First-principles data

r²SCAN predicts that Ca3MgRh8 [R3m] has a dNN(Rh–Rh) of 2.60 Å, a first-neighbor distance r(Ca–Rh) of 3.02 Å and a first-neighbor distance r(Mg–Rh) of 3.03 Å.
r²SCAN gives Au₇Pd₅Sr [Imm2, orthorhombic] a first-neighbor distance r(Pd–Au) of 2.70 Å, a dNN(Pd–Pd) of 2.70 Å and a first-neighbor distance r(Sr–Au) of 3.13 Å.